| Crystal | Case | Method | WBI(Hf–O_leaving) | Central Hf atomic charge (IAO) [e] | IAO charge q(O) of the leaving atom [e] | Wiberg bond order (WBO) of the new hafnium–fluorine bond |
|---|---|---|---|---|---|---|
| first intermediate in Hf–O bond rupture by aqueous HF2⁻ attack on a Hf(OH)3–OHf(OH)3 cluster representing HfO2 | 1 further explicit water, etchant at 1 mol/L, a path on which the metal first binds the new group; at this point: with the bond whole and a new group other than water on the metal | ωB97M-V/SMD//B3LYP-D4 | 0.93 | 1.82 | -0.88 | 0.65 |
| the second intermediate in the aqueous cleavage of the Hf-O bond of Hf(OH)3-OTi(OH)3 (a cluster model of doped or mixed HfO2) by F⁻ | 3 further explicit waters, etchant at 1 mol/L, a path on which the metal first binds the new group; at this point: with the bond whole and a new group other than water on the metal | ωB97M-V/SMD//B3LYP-D4 | 0.38 | 1.75 | -0.81 | 0.61 |